| crystal | space group | theory | formation energy [eV/atom] |
|---|---|---|---|
| LaNiBi | #194 | DFT (r2SCAN) | -0.72 |